Q: What does optPBE-vdW give for a neutral platinum vacancy (site 1 of 2) in AuCa8Pt5 (space group No. 82) (28-atom cell, μi = μi(pure element)) (remark: doubtful: it includes the strain energy of another functional's geometry)?
A: The formation energy E_f is 1.8 eV.